formula  symmetry  functional  result
YNi2  Fd-3m  PBEsol+SOC  D(E) averaged from about 0.2 eV below to about 0.2 eV above E_F 0.515 states/eV per atom
Au4Ag2In3  C2/m  DFT-PBEsol  lowest zone-centre optic mode frequency (negative when imaginary) 33.02 1/cm